First-principles data

MgZnSe2 (#115), zinc-site scandium, alloy with ordered site occupancies by DD-RSH-CAM (remark: less sure for a partly filled d or f shell; this method missed its lab check) => (+1/0) CTL above the VBM 3.27 eV, (+1/0) CTL below the CBM 0.48 eV
interstitial O near the interface of amorphous HfO2 on monolayer MoS2, 0.1 Å into the monolayer MoS2 from interface 1, bonded to 1 S at charge 0, bonded to 1 H + 1 Hf at charge -2 by HSE06+D3(BJ) (remark: one site in one model; the defect moves or rebonds away from this site; this method missed its lab check) => spacing of the (q/q−1) and (q+1/q) charge transition levels, U_eff = ε(q/q−1) − ε(q+1/q), at q = -1 -0.93 eV